Experimentally, Bi2O2Se (I4/mmm) has a Young's modulus of 59.9 GPa.
Q: What does r2SCAN+rVV10 give for bismuth oxyselenide (space group I4/mmm)?
A: The shear modulus is 33 GPa and the Young's modulus is 89 GPa.